DFT results

According to transition-state theory on rev-vdW-DF2//r²SCAN+rVV10, the reaction SiH2Cl2(g) → SiHCl2* + H* (dissociative adsorption) at the two atoms of one dimer (bare Ge and bare Ge) on clean Si(001)-2×1, with its top layer of Ge (2.36 nm² cell) (remark: r2SCAN+rVV10 missed its lab check on barriers) has a log10 of the rate constant in s⁻¹ from the adsorbed state at 800 °C of 9.2 and a log10 of the rate constant in s⁻¹ from the adsorbed state at 1000 °C of 9.6.
At the transition-state theory on HSE06-D3(BJ)//r²SCAN+rVV10 with a ωB97M-V cluster correction level, the etch step (*N)2(*NH)SiF + HF(g) + HF(g) → (*N)(*NH)SiF2 + *NH + HF(g) (HF breaking the Si-N back bond (to *N), with a second HF as the proton's relay) on β-Si₃N₄(0001) with 6.0 × 10¹⁴ OH/cm² and 6.0 × 10¹⁴ NH/cm² (supercell cross-section 1.50 nm²) (remark: r2SCAN+rVV10 missed its lab check on barriers; the surface is metastable, as it has a lower form) shows a log10 of the rate constant in s⁻¹ for reaction from the adsorbed state at 25 °C of -6.7, a log10 of the rate constant in s⁻¹ for reaction from the adsorbed state at 250 °C of 1.3 and a log10 of the rate constant in s⁻¹ for reaction from the adsorbed state at 600 °C of 5.5.
At the transition-state theory on r²SCAN+rVV10 level, the reaction Si-H* + AlMe3 → Si-AlMe2* + CH4 (ligand exchange on a hydrogen-ended surface) on Si(100)-(2×1)-H with singly H-terminated dimer atoms (periodic surface cell, 1.18 nm²) (remark: not checked against measurements) shows a log10 of the rate constant in s⁻¹ from the adsorbed state at 300 °C of 4.4 and a log10 of the rate constant in s⁻¹ from the adsorbed state at 400 °C of 5.6.
According to transition-state theory on HSE06-D3(BJ)//r²SCAN+rVV10, the ligand transfer F* + Si(CH3)4 → CH3* + SiF(CH3)3, which hands CH3 to a top Si atom (originally bonded to 3 O and 1 F) on amorphous SiO₂ with 4.1 F/nm² (1.45 nm^2 surface supercell) (remark: r2SCAN+rVV10 missed its lab check on barriers; one patch of a glass that a learned potential made) has a log10 of the rate constant (s⁻¹) from the adsorbed state at 150 °C of -19.7, a log10 of the rate constant (s⁻¹) from the adsorbed state at 250 °C of -13.6 and a log10 of the rate constant (s⁻¹) from the adsorbed state at 350 °C of -9.5.
According to transition-state theory on rev-vdW-DF2//r²SCAN+rVV10, the reaction O-H* + O-SiH2Cl* → (O)2SiH2* + HCl (later ligand exchange; following O-H* + SiH2Cl2 → O-SiH2Cl* + HCl; the grafted Si is bonded to one O of the surface) on amorphous InGaZnO₄ with 6.9×10¹⁴ OH/cm² (periodic surface cell, 1.16 nm²) (remark: r2SCAN+rVV10 missed its lab check on barriers; may be largely strain; one patch of a glass that a learned potential made) has a log10 k (k in s⁻¹) at 100 °C of 1.7, a log10 k (k in s⁻¹) at 200 °C of 3.6, a log10 k (k in s⁻¹) at 300 °C of 4.9 and a log10 k (k in s⁻¹) at 400 °C of 5.8.
At the transition-state theory on rev-vdW-DF2//r²SCAN+rVV10 level, the etch step *RuOCl + *Cl → RuOCl2(g) (the Ru is an adatom, and takes Cl from the terrace) on Cl-covered Ru(0001) (1.0 Cl atoms per nm² on the terrace) (1.01 nm^2 surface supercell) (remark: not checked against measurements; a higher saddle may lie on the way; its electronic state is in doubt; the products lie above the transition state) shows a log10 k for crossing the barrier at 25 °C (k in s⁻¹) of -9.9, a log10 k for crossing the barrier at 250 °C (k in s⁻¹) of 0.1 and a log10 k for crossing the barrier at 600 °C (k in s⁻¹) of 5.4.
According to transition-state theory on r²SCAN+rVV10, the reaction (O)2TiCl2* + H2O → (O)2TiCl(OH)* + HCl (co-reactant's ligand exchange; following O-H* + TiCl4 → O-TiCl3* + HCl and then O-H* + O-TiCl3* → (O)2TiCl2* + HCl; the grafted Ti is bonded to two O of the surface) on hydroxylated anatase TiO₂(001) (4.7 terminal OH nm⁻²) (periodic surface cell, 1.28 nm²) (remark: this method missed its lab check on barriers; the products lie above the transition state) has a log10 of the rate constant in s⁻¹ from the adsorbed state at 300 °C of 7.8 and a log10 of the rate constant in s⁻¹ from the adsorbed state at 400 °C of 8.5.
According to transition-state theory on ωB97M-V//r²SCAN+rVV10, the ligand transfer F* + AlCl(CH3)2 → CH3* + AlFCl(CH3), which hands CH3 to a top Ga atom (originally bonded to 3 F and 2 O; already with 1 CH3 in place of as many F) on fluorinated β-Ga₂O₃(010) with 11.6 F/nm² (1.37 nm^2 surface supercell) (remark: r2SCAN+rVV10 missed its lab check on barriers; a higher saddle may lie on the way; a lower path may exist; the barrier may be largely the molecule's release from another site; the surface is metastable, as it has a lower form) has a log10 of the rate constant (s⁻¹) from the adsorbed state at 150 °C of -11.3, a log10 of the rate constant (s⁻¹) from the adsorbed state at 250 °C of -6.8 and a log10 of the rate constant (s⁻¹) from the adsorbed state at 350 °C of -3.8.